Simulation summary

HSE06 hybrid DFT run on near-interfacial V_O in an amorphous HfO2/In3GaZn2O8 bilayer, both layers amorphous, z = 0.4 Å into a-HfO2 (z = 0 at interface 1), bonding neighbors: 2 Hf, 1 In, 1 Zn (remark: one site in one model; includes a wider rearrangement of the stack; not converged with the cell's size; a lower structure may be missing; this method missed its lab check) finished: (+2/0) charge transition level above the VBM of amorphous In3GaZn2O8 = 2.09 eV, Ec − E(+2/0), amorphous In3GaZn2O8 = 0.17 eV, (+2/0) charge transition level above the VBM of amorphous HfO2 = 2.51 eV, Ec − E(+2/0), amorphous HfO2 = 3.04 eV